Within PBEsol, A15 Mo3Ir (+2.4% biaxial (001) strain at constant perpendicular cell length) is found to have a mean nearest-neighbour distance of 2.572 Å, a minimum first-shell coordination distance d_min of Mo of 2.470 Å and a first-shell Mo bond distance (max.) of 3.088 Å.
Within PBEsol, Cr3Si-type Nb3Sb (+1.6% biaxial (001) strain at constant perpendicular cell length) is found to have a mean nearest-neighbour distance of 2.714 Å, a minimum first-shell coordination distance d_min of Nb of 2.617 Å and a first-shell Nb bond distance (max.) of 3.250 Å.
LuInGaAlO6 (space group Cm) (uniaxial strain ∥ [010]: +2.4%, transverse dimensions constant) was studied in PBE, where its mean nearest-neighbour distance equals 1.943 Å, its minimum first-shell coordination distance d_min of Lu equals 2.205 Å and its first-shell Lu bond distance (max.) equals 2.440 Å.
LiTiAg2 (space group Fm-3m) (on the lattice of LiTiPt2) was studied in PBEsol, where its mean nearest-neighbour distance equals 2.632 Å and its Ag-site bond length averaged over the 8 nearest neighbours equals 2.632 Å.
SnPbSi14 (space group P-42m) (same cell size and shape as SnGeSi14) was studied in PBEsol, where its mean nearest-neighbour distance equals 2.367 Å and its Pb-site bond length averaged over the 4 nearest neighbours equals 2.542 Å.
Within PBE, SrCePdO4 (space group I4mm) (same cell size and shape as SrCeNiO4) is found to have a mean nearest-neighbour distance of 2.070 Å and a Pd-site bond length averaged over the 5 nearest neighbours of 2.016 Å.
Ti2TaVSi4 (space group Pmm2) (+1.5% biaxial (001) strain at constant perpendicular cell length) was studied in PBE, where its mean nearest-neighbour distance equals 2.650 Å, its minimum first-shell coordination distance d_min of Ti equals 2.658 Å and its first-shell Ti bond distance (max.) equals 2.970 Å.
Within PBEsol, CsRbPb2Sn2O7 (space group P3) (uniaxial strain ∥ [1-100]: +3%, transverse dimensions constant) (remark: doubtful: the cells may differ in a second way, such as a distortion that only some of them made, so their differences needn't come from the stated change) is found to have a mean nearest-neighbour distance of 2.165 Å, a minimum first-shell coordination distance d_min of Sn of 1.957 Å and a first-shell Sn bond distance (max.) of 1.981 Å.
A sheet of VGe2As (+0.5% biaxial strain in its plane) was studied in PBE, where its mean nearest-neighbour distance equals 2.510 Å, its thickness excluding van der Waals radii equals 4.066 Å, its minimum first-shell coordination distance d_min of As equals 2.455 Å and its first-shell As bond distance (max.) equals 2.682 Å.
Within PBEsol, YPb2PS6 (space group Fm-3m) (same cell size and shape as ScPb2PS6) is found to have a mean nearest-neighbour distance of 2.427 Å and an Y-site bond length averaged over the 6 nearest neighbours of 2.517 Å.
Within PBEsol, a 2D sheet of Re3S4Se2 is found to have a mean nearest-neighbour distance of 2.396 Å, a thickness excluding van der Waals radii of 3.446 Å, an a-axis lattice constant of 3.096 Å, a unit cell dimension b of 16.89 Å and a Re-site bond length averaged over the 6 nearest neighbours of 2.438 Å.
PdAg3Au2Sn2 (space group Pm) (on the lattice of PdAg3Cu2Sn2) was studied in PBE, where its mean nearest-neighbour distance equals 2.849 Å and its Au-site bond length averaged over the 12 nearest neighbours equals 2.913 Å.